{"compound": "monoclinic hafnia", "space_group": "P21/c, No. 14", "system": "lanthanum–carbon defect pair (LaHf–CO), charge +2, spin 1/2, on the O site with 3 Hf at a mean 2.08 Å, about C1 symmetry, nucleus: O with 3 Hf at 2.05 to 2.21 Å and 1 La at 2.44 Å, 2.94 Å from the atom with the most spin", "method": "r2SCAN on HSE06 geometries", "nuclear quadrupole coupling constant of ¹⁷O [MHz]": 0.63, "net spin within the atom's Voronoi cell [electrons]": 0.028}
{"compound": "m-zirconium dioxide", "system": "titanium–lanthanum defect pair (TiZr–LaZr), charge 0, spin 1/2, about C1 symmetry, nucleus: O with 3 Zr at 2.05 to 2.18 Å, 2.71 Å from the atom with the most spin", "method": "r2SCAN on HSE06 geometries", "remark": "a lower, rearranged state exists", "nuclear quadrupole coupling constant of ¹⁷O [MHz]": -0.48, "net spin within the atom's Voronoi cell [electrons]": 0.025}
{"compound": "corundum (aluminum oxide)", "system": "yttrium–carbon defect pair (YAl–CO), charge 0, spin 1, about C1 symmetry, nucleus: O with 3 Al at 1.83 to 2.02 Å and 1 Y at 2.26 Å, 2.69 Å from the atom with the most spin", "method": "r2SCAN on HSE06 geometries", "nuclear quadrupole coupling constant of ¹⁷O [MHz]": 2.67, "net spin within the atom's Voronoi cell [electrons]": 0.053}